Crystal & Symmetry & Case & Method & Remark & Result \\
\hline
6H-ZnS & - & Hg on the Zn site (site 1 of 3), 1 in 24 & r2SCAN & - & a 3.824 angstrom; lattice parameter c 18.77 angstrom; average bond length at the dopant site (4 nearest neighbors) 2.508 angstrom; ΔV_atom/V_atom 1.210 % \\
AlTi7 & Fm-3m & Si on the Al site, 1 in 4 & optPBE-vdW & - & density of states within about 0.4 eV of the Fermi energy 1.494 states/eV per atom \\
Sr4PSe2 & P2_1/m & C on the P site, 1 in 4 & SOGGA & doubtful: it includes the strain energy of another functional's geometry & substitutional energy 4.34 eV \\
In4Ga4As3Sb5 & Pmm2 & S substituting for As (site 3 of 3), 1 in 6 & SOGGA & doubtful & substitutional energy -0.14 eV \\